1. dried amorphous SiO2, with strained, exposed Si and 1.4 free OH per nm², reaction MoCl5 → MoCl4* + Cl* at a full inhibitor layer of (dimethylamino)trimethylsilane (bound by SiMe3(NMe2) → SiC3H9* + C2H6N*; 0.7 per nm²), 1.45 nm² cell: rev-vdW-DF2//r2SCAN+rVV10 (remark: not checked against measurements; one patch of a glass that a learned potential made; the slab has a lower form) apparent barrier (transition state vs. separated reactants) 0.23 eV, activation energy from the adsorbed state 1.06 eV, final-state energy with products adsorbed, relative to reactants at infinite separation -1.05 eV
2. bare Ru(0001), reaction [C4H9S]* + SiH3(NiPr2) → NiPr2* + [C4H9S]SiH3 (SiH3(NiPr2) = (diisopropylamino)silane) at a full inhibitor layer of butanethiol (bound by BuSH → C4H9S* + ½ H2; 5.7 per nm²), 1.57 nm² cell: rev-vdW-DF2//r2SCAN+rVV10 (remark: not checked against measurements; from a constrained structure, not a true saddle) apparent barrier (transition state vs. separated reactants) 6.35 eV, activation energy from the adsorbed state 6.68 eV
3. β-phase Si3N4(0001) covered by 6.0 OH and 6.0 NH per nm², reaction O-H* + Hf(NO3)4 → O-Hf(NO3)3* + HNO3, 1.50 nm² periodic slab model: HSE06-D3(BJ)//r2SCAN+rVV10 (remark: r2SCAN+rVV10 missed its lab check on barriers; the slab has a lower form) apparent barrier (transition state vs. separated reactants) -0.61 eV